silanol-terminated SiO₂(101) in the α-cristobalite structure, αOH = 4.9 OH/nm² (single silanols only), reaction O-Hf(NEt2)3* + H2O + H2O → O-Hf(NEt2)2(OH)* + HNEt2 + H2O (co-reactant's ligand exchange; following O-H* + Hf(NEt2)4 → O-Hf(NEt2)3* + HNEt2; the grafted Hf is bonded to one O and one OH of the surface), 1.63 nm² cell
functional: r2SCAN+rVV10
lower bound on the TS imaginary frequency: 114 cm^-1